First-principles data

- ordered SnSe0.5Te0.5, sheet, in-plane εxx = εyy = -1%: HSE06 average distance from each atom to its closest neighbor 2.782 Å, vertical distance between the top and bottom atoms 2.877 Å, shortest center-to-vertex distance in the Te coordination polyhedron 2.908 Å, longest Te–X distance (X = first-shell neighbor) 3.292 Å
- As2Bi2Ni2Pd2Zr3 (Pm, no. 6), fixed Zr3Pd2Ni2Bi2Sb2 cell: r2SCAN average distance from each atom to its closest neighbor 2.606 Å, average distance from the As site to the atoms in its nearest-neighbour shell 2.605 Å
- Al7Cu2Pt5 (Cmmm, no. 65), fixed Ni5Cu2Al7 cell: PBEsol average distance from each atom to its closest neighbor 2.464 Å, ⟨dNN⟩ (Pt site, 8-fold coordination) 2.512 Å
- V2Fe (P-3m1), on the lattice of V2Ru: PBEsol average distance from each atom to its closest neighbor 2.531 Å, ⟨dNN⟩ (Fe site, 14-fold coordination) 2.738 Å
- GeMoSiTaV2 (Pm, no. 6), fixed ZrTaV2GeSi cell: r2SCAN average distance from each atom to its closest neighbor 2.591 Å, ⟨dNN⟩ (Mo site, 5-fold coordination) 2.640 Å
- CaVMnP2 (I-4m2): PBEsol average distance from each atom to its closest neighbor 2.461 Å, ⟨dNN⟩ (Ca site, 8-fold coordination) 3.013 Å
- In4Te4Zr (P-1, no. 2), ε = +2% along [001], all other strain components zero: PBEsol average distance from each atom to its closest neighbor 3.000 Å, shortest center-to-vertex distance in the In coordination polyhedron 3.097 Å, longest In–X distance (X = first-shell neighbor) 3.966 Å
- hedenbergite (CaFeO6Si2), spin-polarized, FM: r2SCAN average distance from each atom to its closest neighbor 1.735 Å